Compound & Space group & Functional & Result \\
\hline
Ca5Au2Ge2 & Cmce & r2SCAN & ε″ (interband, 0.5 eV) 52; ε″ (interband, 0.75 eV) 29; ε″ (interband, 1 eV) 25; ε″ (interband, 1.25 eV) 13; ε″ (interband, 1.5 eV) 9.4; ε″ (interband, 2 eV) 9.3 \\
Ba$_{3}$Pt$_{3}$Zn & Cmcm & r2SCAN & ε″ (interband, 3 eV) 9.6; ε″ (interband, 5 eV) 5.8 \\
SrCaAs$_{2}$ & P$\bar{6}$2m & r2SCAN+rVV10 & ε″ (interband, 3 eV) 6.7; ε″ (interband, 5 eV) 8.3 \\
CaMgZn$_{10}$ & Pmmm & r2SCAN & ε″ (interband, 3 eV) 14; ε″ (interband, 5 eV) 3.5 \\
Ba$_{2}$SrCaCu & P4/mmm & r2SCAN & ε″ (interband, 0.5 eV) 50; ε″ (interband, 0.75 eV) 31; ε″ (interband, 1 eV) 30; ε″ (interband, 1.25 eV) 22; ε″ (interband, 1.5 eV) 15; ε″ (interband, 2 eV) 5.6 \\
Ta$_{2}$Rh$_{9}$Zn & P4/mmm & r2SCAN & ε″ (interband, 3 eV) 30; ε″ (interband, 5 eV) 8.4 \\
LaRhSi$_{2}$ & Pnma & r2SCAN & ε″ (interband, 0.5 eV) 42; ε″ (interband, 0.75 eV) 38; ε″ (interband, 1 eV) 48; ε″ (interband, 1.25 eV) 34; ε″ (interband, 1.5 eV) 24; ε″ (interband, 2 eV) 15 \\
Mn$_{6}$GeSi & P4/mmm & r2SCAN & ε″ (interband, 0.5 eV) 68; ε″ (interband, 0.75 eV) 58; ε″ (interband, 1 eV) 49; ε″ (interband, 1.25 eV) 38; ε″ (interband, 1.5 eV) 27; ε″ (interband, 2 eV) 24 \\
Sc$_{4}$Sb$_{2}$AsTe & P2/m & r2SCAN & ε″ (interband, 0.5 eV) 4.8; ε″ (interband, 0.75 eV) 7.1; ε″ (interband, 1 eV) 9.6; ε″ (interband, 1.25 eV) 10; ε″ (interband, 1.5 eV) 11; ε″ (interband, 2 eV) 11 \\
La4MgIn3 & I4/mmm & r2SCAN & ε″ (interband, 3 eV) 11; ε″ (interband, 5 eV) 5.3 \\
CaIn & I4/mmm & r2SCAN & ε″ (interband, 0.5 eV) 35; ε″ (interband, 0.75 eV) 42; ε″ (interband, 1 eV) 61; ε″ (interband, 1.25 eV) 29; ε″ (interband, 1.5 eV) 19; ε″ (interband, 2 eV) 15 \\
Zr2AlAs & Amm2 & r2SCAN & ε″ (interband, 3 eV) 12; ε″ (interband, 5 eV) 10 \\
Li$_{5}$ScSn$_{6}$ & P2/m & r2SCAN & ε″ (interband, 0.5 eV) 71; ε″ (interband, 0.75 eV) 60; ε″ (interband, 1 eV) 45; ε″ (interband, 1.25 eV) 39; ε″ (interband, 1.5 eV) 35; ε″ (interband, 2 eV) 22 \\
CaSc$_{2}$Ga$_{6}$ & P6/mmm & r2SCAN & ε″ (interband, 0.5 eV) 35; ε″ (interband, 0.75 eV) 26; ε″ (interband, 1 eV) 23; ε″ (interband, 1.25 eV) 20; ε″ (interband, 1.5 eV) 18; ε″ (interband, 2 eV) 26 \\
NbPd$_{2}$Se$_{3}$ & P2$_{1}$/m & r2SCAN+rVV10 & ε″ (interband, 3 eV) 13; ε″ (interband, 5 eV) 6.8 \\
CaIrPN & P4/nmm & r2SCAN & ε″ (interband, 0.5 eV) 0.03; ε″ (interband, 0.75 eV) 0.05; ε″ (interband, 1 eV) 0.06; ε″ (interband, 1.25 eV) 0.93; ε″ (interband, 1.5 eV) 3.9; ε″ (interband, 2 eV) 4.3 \\